First-principles data

## amorphous SiO2, one CO molecule, at one cell's bottleneck, in a ring of 7 Si and 7 O atoms, centred 2.22 Å from the nearest atom of the undisturbed glass, closest contact O to O 2.55 Å
r2SCAN+rVV10 results
remark: not checked against measurements; a learned potential made the glass
barrier to permeation (highest point of the easiest path through the glass, relative to the free gas): 0.64 eV
barrier to diffusion (highest point of the easiest path through the glass, relative to the lowest site): 0.92 eV
zero-point correction to the barrier to permeation: 0.05 eV